r2SCAN+rVV10+SOC predicts that substitutional Bi on the Pb site (Bi_Pb) (site 4 of 7) in monoclinic Pb7S3SeTe3 (Cm, #8) (1 in 21) (remark: doubtful: it includes the strain energy of another functional's geometry) has an energy of substitution of 0.95 eV.